Calculated properties

an O vacancy with 2 La in place of 2 Hf beside it near the interface of amorphous HfO2 on amorphous InGaZnO4, 5.7 Å into the amorphous HfO2 from interface 1 by HSE06 (remark: one site in one model; a lower structure may be missing; a hybrid's energy for a metal is a doubtful reference; not checked against measurements) -> passivation reaction energy (negative if exothermic) exchanging atoms with double hcp La and hcp Hf (Fermi level at mid-gap of amorphous InGaZnO4) 3.35 eV